First-principles data

Crystal, Space group, System, Theory, Remark, DOS near EF (about ±0.4 eV) [states/eV per atom], Spin polarization P close to the Fermi level [%], Total spin magnetic moment of the cell [Bohr magnetons], Maximum local spin moment [Bohr magnetons]
α-ferrous sulfate, "Cmcm, No. 63", "V_O⁰ defect (2-fold site), 36-atom simulation cell", GGA-PBEsol, doubtful: the cell isn't fully relaxed, 0.428, -100, 24, 3.509